* isolated neutral Os–Hg atom pair, lowest state found, head-on (180° c.m. scattering), c.m. energies: scalar-relativistic r²SCAN (remark: not checked against measurements; lacks spin-orbit coupling, which matters here) internuclear separation at closest approach for E = 1 eV 2.219 Å, internuclear separation at closest approach for E = 3 eV 2.062 Å, internuclear separation at closest approach for E = 10 eV 1.822 Å, internuclear separation at closest approach for E = 30 eV 1.566 Å, internuclear separation at closest approach for E = 100 eV 1.275 Å